Calculated properties

crystal & space group & system & functional & result \\
\hline
In3Al2P5 & C2/m & (010) surface, 3.7 Å film & r2SCAN+SOC & electron affinity (EA) 4.56 eV \\
NaHS & R3m & (11-20) surface, 11.1 Å film & r2SCAN+D4 & electron affinity (EA) 1.79 eV \\
tetragonal Br2 Cl4 Rb2 Ti1(100) surface & I4/mmm, no. 139 & 10.7-Å-thick slab & HISS & ionization energy 8.03 eV \\
tetragonal Ag1 Ga6 Sn1 & P4/mmm, no. 123 & Cu at the Ag position (CuAg), 1/4 substitution & r2SCAN+SOC & mean density of states in a window of roughly ±0.4 eV centred on E_F 0.348 states/eV per atom \\